{"formula": "dissociative electron attachment to gas-phase FeI(CO)4 producing FeI(CO)3⁻ and CO", "xc": "B2GP-PLYP-D3(BJ)//ωB97X-D3(BJ)", "remark": "not checked against measurements; the double hybrid and the other functionals disagree; a ground state's spin is unsure; spin-contaminated", "thermochemical threshold energy at 0 K [eV]": -0.70}
{"formula": "gas-phase ion-pair formation e⁻ + SiMe2(NEt2) → SiMe2⁻ + NEt2⁺ (rearranged) + e⁻", "xc": "r2SCAN-D4//ωB97X-D3(BJ)", "remark": "not checked against measurements", "thermochemical threshold energy at 0 K [eV]": 7.53}